gaseous SiBrI2, name: bromodiiodosilyl radical / ωB97X-D3(BJ) / Si–Br separation: 2.207 angstrom / central atom–ligand distance d(Si–I): 2.411 angstrom / ∠Br–Si–I: 109 ° / I–Si–I valence angle: 111 °
the transition state of the gas-phase ligand exchange SiBr4 + AlH(CH3)2 → SiHBr3 + Al(CH3)2Br, singlet path, step 2 of 2 / ωB97X-D3(BJ) / length of the Si–Br bond that is cleaved in the reaction: 2.55 angstrom / MBO(Si–Br) for the bond broken during the reaction: 0.61 / length of the Al–H bond that is cleaved in the reaction: 1.75 angstrom / MBO(Al–H) for the bond broken during the reaction: 0.31 / Si–H distance (bond formed in the reaction): 1.56 angstrom / silicon-hydrogen bond order from Mayer analysis for the bond that the reaction forms: 0.61
the transition state of the gas-phase ligand exchange MoO2Br2 + SiH2Cl2 → MoO2BrCl + SiH2BrCl, singlet path / ωB97X-D3(BJ) / r(Si–Br) for the bond being formed: 2.53 angstrom / Mayer bond order of the developing silicon–bromine bond: 0.60
complex of SiBr3CH3 with Al(CH3)2Br formed when SiBr4 and Al(CH3)3 exchange ligands in the gas phase, multiplicity: singlet / ωB97X-D3(BJ) / length of the Si–Br bond that is cleaved in the reaction: 3.96 angstrom / MBO(Si–Br) for the bond broken during the reaction: 0.02 / length of the Al–C bond that is cleaved in the reaction: 4.01 angstrom / MBO(Al–C) for the bond broken during the reaction: 0.00 / Si–C distance (bond formed in the reaction): 1.83 angstrom / silicon-carbon bond order from Mayer analysis for the bond that the reaction forms: 1.22
pre-reaction complex of the gas-phase ligand exchange TaBr5 + SiH3N(CH3)2 → Ta(N(CH3)2)Br4 + SiH3Br, multiplicity: singlet / ωB97X-D3(BJ) / Si–Br distance (bond formed in the reaction): 3.22 angstrom / silicon-bromine bond order from Mayer analysis for the bond that the reaction forms: 0.07
the product complex of the gas-phase silylation WBr5 + Si2H6 → W(SiH3)Br4 + SiH3Br, doublet / ωB97X-D3(BJ) / Si–Br distance (bond formed in the reaction): 2.26 angstrom / silicon-bromine bond order from Mayer analysis for the bond that the reaction forms: 0.97
transition state for the gas-phase ligand-exchange reaction BBr3 + SiH2Cl2 → BBr2Cl + SiH2BrCl, on the S = 0 spin surface / ωB97X-D3(BJ) / r(Si–Br) for the bond being formed: 2.56 angstrom / Mayer bond order of the developing silicon–bromine bond: 0.60
homogeneous gas-phase silylation step TiBr4 + Si2Cl6 → Ti(SiCl3)Br3 + SiBrCl3 / ωB97X-D3(BJ) / Si-Br distance (new bond, second product): 2.18 angstrom / Si–Br Mayer bond order in the second product (new bond): 1.25 / Hirshfeld partial charge q(Si) in the second product: 0.32 e
intermediate in the aqueous cleavage of the Si-Br bond of SiH(SiH3)2-Br (a cluster model of silicon after a halogen's etch) by HF2⁻, 3 further explicit waters, etchant at 1 mol/L, associative path; at this point: adduct / B3LYP-D4/C-PCM / r(Si–Br_leaving): 2.848 angstrom / Si–F bond distance (new bond): 1.744 angstrom / bond angle between the newly attached and departing groups: 178 °
intermediate in the aqueous cleavage of the Si-Br bond of SiH2(SiH3)-Br (a cluster model of silicon after a halogen's etch) by acid hydrolysis with H3O⁺, 3 further explicit waters, etchant at 1 mol/L, associative path; at this point: adduct / B3LYP-D4/C-PCM / r(Si–Br_leaving): 2.609 angstrom / Si–O bond distance (new bond): 1.969 angstrom / bond angle between the newly attached and departing groups: 174 °